[r2SCAN+rVV10] polar o-phase (Pca21) HfO2 (100) film with 12 layers of metal ions and vacuum on both sides, polar axis c, bare (remark: not checked against measurements): mean Bader charge of the cations in cation layer 1, counted inward from the surface and averaged over the two faces = 2.58 e, mean Bader charge of the cations in cation layer 2, counted inward from the surface and averaged over the two faces = 2.65 e, mean Bader charge of the cations in cation layer 3, counted inward from the surface and averaged over the two faces = 2.66 e, mean Bader charge of the cations in cation layer 4, counted inward from the surface and averaged over the two faces = 2.66 e, mean Bader charge of the cations in cation layer 5, counted inward from the surface and averaged over the two faces = 2.66 e, mean Bader charge of the cations in cation layer 6, counted inward from the surface and averaged over the two faces = 2.66 e
[r2SCAN+rVV10] free-standing ZrO2 slab (parent phase: tetragonal P42/nmc, orientation: (110), cation layers: 2), indexed on a 3.6 × 3.6 × 5.2 Å cell, with 2 H2O taken up on each face per 26 Å² cell (remark: not checked against measurements): mean Bader charge of the cations in cation layer 1, counted inward from the surface and averaged over the two faces = 2.71 e
[r2SCAN+rVV10] m-Hf0.5Zr0.5O2 (001) slab in vacuum (P21/c, 6 cation layers), Hf and Zr in alternate planes, bare (remark: not checked against measurements): average cation Bader charge in cation layer 1 (counted from the surface with the higher vacuum level) = 2.60 e, average cation Bader charge in cation layer 2 (counted from the surface with the higher vacuum level) = 2.66 e, average cation Bader charge in cation layer 3 (counted from the surface with the higher vacuum level) = 2.66 e, average cation Bader charge in cation layer 4 (counted from the surface with the higher vacuum level) = 2.66 e, average cation Bader charge in cation layer 5 (counted from the surface with the higher vacuum level) = 2.66 e, average cation Bader charge in cation layer 6 (counted from the surface with the higher vacuum level) = 2.59 e